First-principles data

Q: What does DFT (r2SCAN) give for an In atom (neighbours O at 2.09, 2.20, 2.25, 2.28 and 2.28 Å; nearest metal Ga at 3.07 Å; 2.06 Å from the defect) with the most spin in its sphere at an O vacancy (charge +1; the missing O was bonded to 3 In and 1 Zn; nearest metals In at 2.1 Å, Zn at 2.2 Å, In at 2.6 Å, In at 3.1 Å and In at 3.3 Å) in a-InGaZnO$_{4}$ obtained at a quenching rate of 3 K ps⁻¹ (remark: not checked against measurements; a learned potential made the glass; it may ionize in a larger cell; this method's Ga and In couplings were 30 to 70% too small in two measured radicals; the isotropic part lacks core polarization; this form is never the stable one in HSE06)?
A: The ¹¹⁵In isotropic hyperfine coupling constant is 2586 MHz, the ¹¹⁵In hyperfine interaction along the principal axis of weakest coupling is 2550 MHz, the second-strongest principal hyperfine coupling to the indium-115 nucleus is 2551 MHz and the principal ¹¹⁵In hyperfine coupling constant of greatest magnitude is 2658 MHz.